Cd4HgSe5 (space group R3m)
functional: PBEsol0+SOC
volume: 28 Å³ per atom

Sn2ZnMo3V6 (space group Immm, orthorhombic)
functional: MACE-MPA-0 (machine-learned potential)
shear modulus (VRH average): 33.46 GPa
Young's modulus (Voigt–Reuss–Hill average): 94.51 GPa
VRH Poisson's ratio: 0.412
v_L (polycrystal): 5.205 km/s
polycrystalline shear wave velocity: 2.010 km/s
Debye temperature Θ_D from the average sound velocity: 275.3 K